DFT results

SrNi4Sn2 (I4/mcm), crystal structure from r2SCAN by HSE06 + Boltzmann transport with a constant mean free path (remark: not checked against measurements) -> orbital magnetoresistance with the field perpendicular to the current (three-axis average, field × mean free path = 100 T nm) 3.6 %, orbital magnetoresistance with the field perpendicular to the current (three-axis average, field × mean free path = 1000 T nm) 58 %, orbital Δρ/ρ (B ∥ I, three-axis average, Bℓ = 100 T nm) 1.7 %, orbital Δρ/ρ (B ∥ I, three-axis average, Bℓ = 1000 T nm) 27 %
Chevrel phase LuMo6S8, crystal structure from r2SCAN by r²SCAN + Boltzmann transport with a constant mean free path (remark: not checked against measurements) -> orbital magnetoresistance with the field perpendicular to the current (three-axis average, field × mean free path = 100 T nm) 1.2 %, orbital magnetoresistance with the field perpendicular to the current (three-axis average, field × mean free path = 1000 T nm) 29 %, orbital Δρ/ρ (B ∥ I, three-axis average, Bℓ = 100 T nm) 0.45 %, orbital Δρ/ρ (B ∥ I, three-axis average, Bℓ = 1000 T nm) 15 %
NaAlGe (P4/nmm), crystal structure from r2SCAN by HSE06 + Boltzmann transport with a constant mean free path (remark: not checked against measurements) -> orbital magnetoresistance with the field perpendicular to the current (three-axis average, field × mean free path = 100 T nm) 6.8 %, orbital magnetoresistance with the field perpendicular to the current (three-axis average, field × mean free path = 1000 T nm) 160 %, orbital Δρ/ρ (B ∥ I, three-axis average, Bℓ = 100 T nm) 1.9 %, orbital Δρ/ρ (B ∥ I, three-axis average, Bℓ = 1000 T nm) 13 %
LaIrIn2 (Cmcm), at the r2SCAN equilibrium geometry, lattice constants ordered a < c < b by r²SCAN + Boltzmann transport with a constant mean free path (remark: not checked against measurements) -> orbital magnetoresistance with the field perpendicular to the current (three-axis average, field × mean free path = 100 T nm) 1.5 %, orbital magnetoresistance with the field perpendicular to the current (three-axis average, field × mean free path = 1000 T nm) 40 %, orbital Δρ/ρ (B ∥ I, three-axis average, Bℓ = 100 T nm) 0.57 %, orbital Δρ/ρ (B ∥ I, three-axis average, Bℓ = 1000 T nm) 16 %
Heusler Cu2HfAl, crystal structure from r2SCAN by r²SCAN + Boltzmann transport with a constant mean free path (remark: not checked against measurements) -> orbital magnetoresistance with the field perpendicular to the current (three-axis average, field × mean free path = 100 T nm) 0.20 %, orbital magnetoresistance with the field perpendicular to the current (three-axis average, field × mean free path = 1000 T nm) 10 %, orbital Δρ/ρ (B ∥ I, three-axis average, Bℓ = 100 T nm) 0.28 %, orbital Δρ/ρ (B ∥ I, three-axis average, Bℓ = 1000 T nm) 14 %
BaGa4 (I4/mmm), r2SCAN structure by r²SCAN + Boltzmann transport with a constant mean free path (remark: not checked against measurements) -> orbital magnetoresistance with the field perpendicular to the current (three-axis average, field × mean free path = 100 T nm) 4.9 %, orbital magnetoresistance with the field perpendicular to the current (three-axis average, field × mean free path = 1000 T nm) 73 %, orbital Δρ/ρ (B ∥ I, three-axis average, Bℓ = 100 T nm) 2.9 %, orbital Δρ/ρ (B ∥ I, three-axis average, Bℓ = 1000 T nm) 30 %
Sc9Ni5Ge8 (Immm), r2SCAN structure, axes a < b < c by HSE06 + Boltzmann transport with a constant mean free path (remark: not checked against measurements) -> orbital magnetoresistance with the field perpendicular to the current (three-axis average, field × mean free path = 100 T nm) 2.9 %, orbital magnetoresistance with the field perpendicular to the current (three-axis average, field × mean free path = 1000 T nm) 75 %, orbital Δρ/ρ (B ∥ I, three-axis average, Bℓ = 100 T nm) 1.2 %, orbital Δρ/ρ (B ∥ I, three-axis average, Bℓ = 1000 T nm) 24 %
BaGa2H2 (P-3m1), crystal structure from r2SCAN by r²SCAN + Boltzmann transport with a constant mean free path (remark: not checked against measurements; its Fermi surface is small, so slight doping could change this greatly) -> orbital magnetoresistance with the field perpendicular to the current (three-axis average, field × mean free path = 100 T nm) 3.4 %, orbital magnetoresistance with the field perpendicular to the current (three-axis average, field × mean free path = 1000 T nm) 170 %, orbital Δρ/ρ (B ∥ I, three-axis average, Bℓ = 100 T nm) 0.85 %, orbital Δρ/ρ (B ∥ I, three-axis average, Bℓ = 1000 T nm) 21 %
SrPt2Cd4 (P42/mnm), crystal structure from r2SCAN by PBEsol + Boltzmann transport with a constant mean free path (remark: not checked against measurements) -> orbital magnetoresistance with the field perpendicular to the current (three-axis average, field × mean free path = 100 T nm) 4.2 %, orbital magnetoresistance with the field perpendicular to the current (three-axis average, field × mean free path = 1000 T nm) 75 %, orbital Δρ/ρ (B ∥ I, three-axis average, Bℓ = 100 T nm) 1.5 %, orbital Δρ/ρ (B ∥ I, three-axis average, Bℓ = 1000 T nm) 23 %
YPdPb (P-62m), r2SCAN structure by PBEsol + Boltzmann transport with a constant mean free path (remark: not checked against measurements) -> orbital magnetoresistance with the field perpendicular to the current (three-axis average, field × mean free path = 100 T nm) 1.4 %, orbital magnetoresistance with the field perpendicular to the current (three-axis average, field × mean free path = 1000 T nm) 43 %, orbital Δρ/ρ (B ∥ I, three-axis average, Bℓ = 100 T nm) 0.52 %, orbital Δρ/ρ (B ∥ I, three-axis average, Bℓ = 1000 T nm) 16 %
Sc2Ni2In (P4/mbm), crystal structure from r2SCAN by PBEsol + Boltzmann transport with a constant mean free path (remark: not checked against measurements) -> orbital magnetoresistance with the field perpendicular to the current (three-axis average, field × mean free path = 100 T nm) 2.8 %, orbital magnetoresistance with the field perpendicular to the current (three-axis average, field × mean free path = 1000 T nm) 53 %, orbital Δρ/ρ (B ∥ I, three-axis average, Bℓ = 100 T nm) 0.77 %, orbital Δρ/ρ (B ∥ I, three-axis average, Bℓ = 1000 T nm) 9.6 %
Bi4I (C2/m), r2SCAN-relaxed structure, b < c < a by LAK + Boltzmann transport with a constant mean free path (remark: not checked against measurements; without dispersion, so weakly bound layers or chains may lie too far apart) -> orbital magnetoresistance with the field perpendicular to the current (three-axis average, field × mean free path = 100 T nm) 4.3 %, orbital magnetoresistance with the field perpendicular to the current (three-axis average, field × mean free path = 1000 T nm) 97 %, orbital Δρ/ρ (B ∥ I, three-axis average, Bℓ = 100 T nm) 2.9 %, orbital Δρ/ρ (B ∥ I, three-axis average, Bℓ = 1000 T nm) 53 %
B2 LuIr (Pm-3m), crystal structure from r2SCAN by r²SCAN + Boltzmann transport with a constant mean free path (remark: not checked against measurements) -> orbital magnetoresistance with the field perpendicular to the current (three-axis average, field × mean free path = 100 T nm) 5.6 %, orbital magnetoresistance with the field perpendicular to the current (three-axis average, field × mean free path = 1000 T nm) 94 %, orbital Δρ/ρ (B ∥ I, three-axis average, Bℓ = 100 T nm) 0.38 %, orbital Δρ/ρ (B ∥ I, three-axis average, Bℓ = 1000 T nm) 2.3 %
ZrAuGa (P-6m2), crystal structure from r2SCAN by r²SCAN + SOC + Boltzmann transport with a constant mean free path (remark: not checked against measurements) -> orbital magnetoresistance with the field perpendicular to the current (three-axis average, field × mean free path = 100 T nm) 0.84 %, orbital magnetoresistance with the field perpendicular to the current (three-axis average, field × mean free path = 1000 T nm) 43 %, orbital Δρ/ρ (B ∥ I, three-axis average, Bℓ = 100 T nm) 0.32 %, orbital Δρ/ρ (B ∥ I, three-axis average, Bℓ = 1000 T nm) 12 %
B2 RhZn, crystal structure from r2SCAN by r²SCAN + SOC + Boltzmann transport with a constant mean free path (remark: not checked against measurements) -> orbital magnetoresistance with the field perpendicular to the current (three-axis average, field × mean free path = 100 T nm) 0.17 %, orbital magnetoresistance with the field perpendicular to the current (three-axis average, field × mean free path = 1000 T nm) 8.8 %, orbital Δρ/ρ (B ∥ I, three-axis average, Bℓ = 100 T nm) 0.046 %, orbital Δρ/ρ (B ∥ I, three-axis average, Bℓ = 1000 T nm) 1.6 %
LuSn2 (Cmcm), r2SCAN-relaxed structure, c < a < b by LAK + Boltzmann transport with a constant mean free path (remark: not checked against measurements) -> orbital magnetoresistance with the field perpendicular to the current (three-axis average, field × mean free path = 100 T nm) 2.0 %, orbital magnetoresistance with the field perpendicular to the current (three-axis average, field × mean free path = 1000 T nm) 46 %, orbital Δρ/ρ (B ∥ I, three-axis average, Bℓ = 100 T nm) 1.1 %, orbital Δρ/ρ (B ∥ I, three-axis average, Bℓ = 1000 T nm) 22 %
B2 MgTl, crystal structure from r2SCAN by r²SCAN + Boltzmann transport with a constant mean free path (remark: not checked against measurements) -> orbital magnetoresistance with the field perpendicular to the current (three-axis average, field × mean free path = 100 T nm) 1.7 %, orbital magnetoresistance with the field perpendicular to the current (three-axis average, field × mean free path = 1000 T nm) 40 %, orbital Δρ/ρ (B ∥ I, three-axis average, Bℓ = 100 T nm) 0.77 %, orbital Δρ/ρ (B ∥ I, three-axis average, Bℓ = 1000 T nm) 14 %
titanium diphosphide (Pnma), after r2SCAN structural relaxation, unit cell with b < a < c by r²SCAN + Boltzmann transport with a constant mean free path (remark: not checked against measurements) -> orbital magnetoresistance with the field perpendicular to the current (three-axis average, field × mean free path = 100 T nm) 2.6 %, orbital magnetoresistance with the field perpendicular to the current (three-axis average, field × mean free path = 1000 T nm) 62 %, orbital Δρ/ρ (B ∥ I, three-axis average, Bℓ = 100 T nm) 0.96 %, orbital Δρ/ρ (B ∥ I, three-axis average, Bℓ = 1000 T nm) 13 %
IrIn3 (P42/mnm), crystal structure from r2SCAN by r²SCAN + SOC + Boltzmann transport with a constant mean free path (remark: not checked against measurements) -> orbital magnetoresistance with the field perpendicular to the current (three-axis average, field × mean free path = 100 T nm) 3.0 %, orbital magnetoresistance with the field perpendicular to the current (three-axis average, field × mean free path = 1000 T nm) 100 %, orbital Δρ/ρ (B ∥ I, three-axis average, Bℓ = 100 T nm) 1.9 %, orbital Δρ/ρ (B ∥ I, three-axis average, Bℓ = 1000 T nm) 35 %
YAu2Si2 (I4/mmm), crystal structure from r2SCAN by PBEsol + Boltzmann transport with a constant mean free path (remark: not checked against measurements) -> orbital magnetoresistance with the field perpendicular to the current (three-axis average, field × mean free path = 100 T nm) 0.69 %, orbital magnetoresistance with the field perpendicular to the current (three-axis average, field × mean free path = 1000 T nm) 24 %, orbital Δρ/ρ (B ∥ I, three-axis average, Bℓ = 100 T nm) 0.57 %, orbital Δρ/ρ (B ∥ I, three-axis average, Bℓ = 1000 T nm) 21 %
rock-salt lanthanum monoantimonide, crystal structure from r2SCAN by HSE06 + Boltzmann transport with a constant mean free path (remark: not checked against measurements; without dispersion, so weakly bound layers or chains may lie too far apart; its Fermi surface is small, so slight doping could change this greatly) -> orbital magnetoresistance with the field perpendicular to the current (three-axis average, field × mean free path = 100 T nm) 5.9 %, orbital magnetoresistance with the field perpendicular to the current (three-axis average, field × mean free path = 1000 T nm) 220 %, orbital Δρ/ρ (B ∥ I, three-axis average, Bℓ = 100 T nm) 0.59 %, orbital Δρ/ρ (B ∥ I, three-axis average, Bℓ = 1000 T nm) 3.0 %
YIr2Si2 (P4/nmm), crystal structure from r2SCAN by LAK + Boltzmann transport with a constant mean free path (remark: not checked against measurements) -> orbital magnetoresistance with the field perpendicular to the current (three-axis average, field × mean free path = 100 T nm) 1.6 %, orbital magnetoresistance with the field perpendicular to the current (three-axis average, field × mean free path = 1000 T nm) 48 %, orbital Δρ/ρ (B ∥ I, three-axis average, Bℓ = 100 T nm) 0.50 %, orbital Δρ/ρ (B ∥ I, three-axis average, Bℓ = 1000 T nm) 8.7 %
La5Ni2Al3 (Cmcm), r2SCAN-relaxed structure, b < c < a by HSE06 + Boltzmann transport with a constant mean free path (remark: not checked against measurements) -> orbital magnetoresistance with the field perpendicular to the current (three-axis average, field × mean free path = 100 T nm) 3.9 %, orbital magnetoresistance with the field perpendicular to the current (three-axis average, field × mean free path = 1000 T nm) 84 %, orbital Δρ/ρ (B ∥ I, three-axis average, Bℓ = 100 T nm) 1.9 %, orbital Δρ/ρ (B ∥ I, three-axis average, Bℓ = 1000 T nm) 30 %
shandite-type Rh3Pb2Se2, crystal structure from r2SCAN by LAK + Boltzmann transport with a constant mean free path (remark: not checked against measurements) -> orbital magnetoresistance with the field perpendicular to the current (three-axis average, field × mean free path = 100 T nm) 0.78 %, orbital magnetoresistance with the field perpendicular to the current (three-axis average, field × mean free path = 1000 T nm) 25 %, orbital Δρ/ρ (B ∥ I, three-axis average, Bℓ = 100 T nm) 0.43 %, orbital Δρ/ρ (B ∥ I, three-axis average, Bℓ = 1000 T nm) 17 %
La2Zn5Pb (Cmcm), at the r2SCAN equilibrium geometry, lattice constants ordered a < c < b by LAK + Boltzmann transport with a constant mean free path (remark: not checked against measurements) -> orbital magnetoresistance with the field perpendicular to the current (three-axis average, field × mean free path = 100 T nm) 2.5 %, orbital magnetoresistance with the field perpendicular to the current (three-axis average, field × mean free path = 1000 T nm) 69 %, orbital Δρ/ρ (B ∥ I, three-axis average, Bℓ = 100 T nm) 1.6 %, orbital Δρ/ρ (B ∥ I, three-axis average, Bℓ = 1000 T nm) 37 %
C15 LaRh2 (Fd-3m), r2SCAN structure by LAK + Boltzmann transport with a constant mean free path (remark: not checked against measurements) -> orbital magnetoresistance with the field perpendicular to the current (three-axis average, field × mean free path = 100 T nm) 1.9 %, orbital magnetoresistance with the field perpendicular to the current (three-axis average, field × mean free path = 1000 T nm) 52 %, orbital Δρ/ρ (B ∥ I, three-axis average, Bℓ = 100 T nm) 0.60 %, orbital Δρ/ρ (B ∥ I, three-axis average, Bℓ = 1000 T nm) 10 %
LaRh2B2C (I4/mmm), crystal structure from r2SCAN by r²SCAN + Boltzmann transport with a constant mean free path (remark: not checked against measurements) -> orbital magnetoresistance with the field perpendicular to the current (three-axis average, field × mean free path = 100 T nm) 0.98 %, orbital magnetoresistance with the field perpendicular to the current (three-axis average, field × mean free path = 1000 T nm) 28 %, orbital Δρ/ρ (B ∥ I, three-axis average, Bℓ = 100 T nm) 0.21 %, orbital Δρ/ρ (B ∥ I, three-axis average, Bℓ = 1000 T nm) 7.1 %
hafnium silicon telluride (P4/nmm), crystal structure from r2SCAN by HSE06 + Boltzmann transport with a constant mean free path (remark: not checked against measurements; without dispersion, so weakly bound layers or chains may lie too far apart) -> orbital magnetoresistance with the field perpendicular to the current (three-axis average, field × mean free path = 100 T nm) 3.2 %, orbital magnetoresistance with the field perpendicular to the current (three-axis average, field × mean free path = 1000 T nm) 96 %, orbital Δρ/ρ (B ∥ I, three-axis average, Bℓ = 100 T nm) 2.9 %, orbital Δρ/ρ (B ∥ I, three-axis average, Bℓ = 1000 T nm) 59 %
RhBe (Pm-3m), r2SCAN structure by r²SCAN + SOC + Boltzmann transport with a constant mean free path (remark: not checked against measurements) -> orbital magnetoresistance with the field perpendicular to the current (three-axis average, field × mean free path = 100 T nm) 0.21 %, orbital magnetoresistance with the field perpendicular to the current (three-axis average, field × mean free path = 1000 T nm) 11 %, orbital Δρ/ρ (B ∥ I, three-axis average, Bℓ = 100 T nm) 0.036 %, orbital Δρ/ρ (B ∥ I, three-axis average, Bℓ = 1000 T nm) 1.5 %
IrSn2 (Fm-3m), crystal structure from r2SCAN by LAK + Boltzmann transport with a constant mean free path (remark: not checked against measurements) -> orbital magnetoresistance with the field perpendicular to the current (three-axis average, field × mean free path = 100 T nm) 1.1 %, orbital magnetoresistance with the field perpendicular to the current (three-axis average, field × mean free path = 1000 T nm) 20 %, orbital Δρ/ρ (B ∥ I, three-axis average, Bℓ = 100 T nm) 0.72 %, orbital Δρ/ρ (B ∥ I, three-axis average, Bℓ = 1000 T nm) 14 %
SrPdGe3 (I4mm), crystal structure from r2SCAN by r²SCAN + Boltzmann transport with a constant mean free path (remark: not checked against measurements) -> orbital magnetoresistance with the field perpendicular to the current (three-axis average, field × mean free path = 100 T nm) 1.6 %, orbital magnetoresistance with the field perpendicular to the current (three-axis average, field × mean free path = 1000 T nm) 45 %, orbital Δρ/ρ (B ∥ I, three-axis average, Bℓ = 100 T nm) 0.69 %, orbital Δρ/ρ (B ∥ I, three-axis average, Bℓ = 1000 T nm) 14 %
Hg2AsF6 (C2/m), at the r2SCAN equilibrium geometry, lattice constants ordered a < c < b by LAK + Boltzmann transport with a constant mean free path (remark: not checked against measurements; without dispersion, so weakly bound layers or chains may lie too far apart) -> orbital magnetoresistance with the field perpendicular to the current (three-axis average, field × mean free path = 100 T nm) 0.22 %, orbital magnetoresistance with the field perpendicular to the current (three-axis average, field × mean free path = 1000 T nm) 22 %, orbital Δρ/ρ (B ∥ I, three-axis average, Bℓ = 100 T nm) 0.008 %, orbital Δρ/ρ (B ∥ I, three-axis average, Bℓ = 1000 T nm) 0.50 %